Task: estimate the r²SCAN result for the S–C complex (S_O–C_O) in monoclinic HfO₂ (P2₁/c, no. 14) (O site (3 × Hf, 2.04–2.14 Å), q = +2) (remark: such values missed their lab check, which had only other elements; the frozen core may make Hf's shifts 10 to 20% too large).
Answer: Hf 4f initial-state CLS (binding-energy scale, perfect-crystal reference) of one atom at a distance of 2.1 Å from the defect centre -0.18 eV, Hf 4f initial-state CLS (binding-energy scale, perfect-crystal reference) of one atom at a distance of 2.5 Å from the defect centre 0.81 eV, initial-state Hf 4f core-level binding-energy shift relative to the perfect crystal (single atom 3.1 Å from the defect center, lower value of the 2 inequivalent sites at that distance) 0.15 eV, initial-state Hf 4f core-level binding energy shift relative to the pristine crystal for an atom 3.1 Å from the defect center (higher value of 2 inequivalent site types at that distance) 0.65 eV, Hf 4f initial-state CLS (binding-energy scale, perfect-crystal reference) of one atom at a distance of 3.4 Å from the defect centre 0.42 eV and Hf 4f initial-state CLS (binding-energy scale, perfect-crystal reference) of one atom at a distance of 3.7 Å from the defect centre 0.67 eV